formula; symmetry; case; method; remark; result
unpassivated InP(110) surface; -; "etch step *PH + HCl(g) → Cl (on 1 In) + *PH-H (HCl splitting its H-Cl bond; once the site has reacted with 1 HCl), cell area 1.47 nm²"; rev-vdW-DF2//r²SCAN+rVV10; "not checked against measurements; a barrierless path may exist"; "activation energy from the adsorbed state 0.78 eV; transition-state energy relative to the separated reactants -0.02 eV; reverse activation barrier 0.48 eV"
H interstitial in amorphous Sn-Zn-O (Sn:Zn = 1:1); -; -; DD-PBE0; "a learned potential made the glass; not checked against measurements; only 5 of 18 sites gave a value; in r2SCAN it would probably ionise first at most sites; a larger cell would probably lower r2SCAN's barrier at some sites"; site-to-site spread (SD) of the lowest single-jump barrier, metal-site H to OH, q = -1 0.25 eV
a-InGaZnO4 surface at a coverage of 6.9 OH/nm²; -; loss peak (mostly the O-H stretch of hydrogen-bonded OH bonded to Ga and In) in the infrared difference spectrum (after less before, reacting groups only, field normal to the surface, 20 cm-1 line width) of the step O-H* + MoO2Cl2 → O-MoO2Cl* + HCl, 1.2 nm² surface cell; r²SCAN+rVV10; "not checked against measurements; one small patch, and a learned potential made the glass; the product may have lower forms"; IR intensity loss per cell (equivalent single line of the same peak height) 9.2 km/mol
perovskite BaTiO3 with 1 Ba replaced by La and 1 Ti by Ga in a supercell of 8 formula units; -; one SQS supercell relaxed to zero stress, R3m symmetry, apc ≤ bpc ≤ cpc, monodomain, fixed-strain response at T = 0 K; DFT-LDA; "the same calculation in r2SCAN+rVV10 missed its lab check; seems to include a switch that may be irreversible; the cell is polar, so this may be a frozen ferroelectric's response"; "dielectric constant along c between fields of ±1 MV/cm 199; induced polarization at 1 MV/cm in the stiffer direction along the c axis 7.81 μC cm⁻²; volumetric energy density stored at a c-axis bias of 1 MV/cm of the stiffer polarity 3.38 J/cm³; polarization change ΔP from 0 to 1 MV/cm along the softer of the ±c directions 27.28 μC cm⁻²; c-axis energy storage density (ESD) at 1 MV/cm for the softer polarity 5.65 J/cm³"
Si0.5Ge0.5(001)/SiO2 interface with Si0.5Ge0.5 pseudomorphically strained to Si; -; Si dangling bond (backed by two Si and one Ge, a centre of the Pb family) near the interface, 0.9 Å into the Si0.5Ge0.5 from interface 1, total charge 0, reaction: Si• + NH3 → Si-NH2 + H; RPBE; "one path at one site in one model; the bonds that change differ from those named; the released atom ends up bonded, not free; may include a change elsewhere in the stack; the products have a lower arrangement; not checked against measurements"; reverse energy barrier 0.44 eV
reaction of the H2PO4⁻ anion with Si(CH3)(NH2)2–NHSiH3 (model compound for SiCN) that cleaves the Si–N linkage in water; -; associative pathway, 3 additional explicit waters, etchant concentration 1 mol/L; PBE0-D3(BJ)/SMD//B3LYP-D4; this method missed its lab check; "relative Gibbs energy of the pre-reactive complex (25 °C, separated reactants as zero) 1.9 kJ/mol; first transition-state free energy referenced to the reactants at infinite separation (silicon–oxygen bond formation, 25 °C) 27.5 kJ/mol; ΔG for forming the first intermediate, an adduct, from the separate reactants at 25 °C -16.6 kJ/mol; Gibbs free energy of the second transition state (H transfer) relative to the separated reactants at 25 °C -1.7 kJ/mol; relative free energy at 25 °C of the adduct formed as the second intermediate, with the sum of the isolated reactants set to zero -11.5 kJ/mol; Gibbs free energy change from the isolated reactants to transition state 3 (silicon–nitrogen bond scission) at 25 °C 5.4 kJ/mol"
bare RuO2(110); -; etch step CCl4(g) → CCl3 (on 1 Ru) + Cl (on 1 Ru), where the CCl3 is held only through its Cl, with no bond from its C to the surface (CCl4 breaking its C-Cl bond), 1.18 nm² cell; transition-state theory on r²SCAN+rVV10; "not checked against measurements; r2SCAN+rVV10's magnetism here may be an artefact"; "log10 of the unimolecular rate constant in s⁻¹ at 25 °C, adsorbed state to transition state 8.1; log10 of the unimolecular rate constant in s⁻¹ at 250 °C, adsorbed state to transition state 10.3; log10 of the unimolecular rate constant in s⁻¹ at 600 °C, adsorbed state to transition state 11.4"
zinc-blende BN; -; Be–S defect pair (Be_B–S_N), charge 0, atom: B with 3 N at 1.54 Å and 1 S at 1.77 Å, 1.8 Å from the defect; r²SCAN ΔSCF; such values missed their lab check, which had only other elements; "ΔBE(B 1s) vs. defect-free bulk -0.21 eV; initial-state component of the boron 1s XPS chemical shift, referenced to the defect-free host -0.02 eV; final-state relaxation contribution to the B 1s BE shift from the perfect-lattice value -0.19 eV"
amorphous Ga2O3 containing an O_i defect; -; -; HSE; "a learned potential made the glass; not checked against measurements; it may sooner change its charge at most sites; a lower hop is often missed"; standard deviation over sites of the lowest single-hop barrier (charge 0, the O-O bond passes to another pair of O) 0.24 eV
H diffusion along the Σ3 (110) twist grain boundary in bcc Mo; -; -; RPBE; the same calculation in r2SCAN missed its lab check; "relative energy of substitutional H, referenced to the most stable H state there 2.03 eV; energy of H in the interstitial position above its ground-state configuration there 0.00 eV"
amorphous In-Zn-O with In:Zn = 1:3; -; "In atom (bonded to 5 O; 3.29 Å from the defect) at interstitial H (charge +1; as a hydroxyl; nearest metals Zn at 2.3 Å, Zn at 2.4 Å, In at 2.7 Å, Zn at 2.9 Å and Zn at 3.2 Å)"; HSE06 on r²SCAN geometries; "such values missed their lab check, which had only other elements; a learned potential made the glass; includes a lasting rearrangement of the glass"; ¹¹⁵In quadrupolar coupling constant C_Q -280 MHz
HfSiO4; I41/amd; F on O's site next to interstitial H, charge +1, spin 1/2, about C1 symmetry, nucleus: O with 1 Si at 1.60 Å and 2 Hf at 2.20 to 2.24 Å, 2.61 Å from the atom with the most spin; r²SCAN on HSE06 geometries; this charge is never the stable one; "¹⁷O quadrupole coupling constant 3.18 MHz; spin-up minus spin-down electron count in the atom's Voronoi cell 0.021 electrons"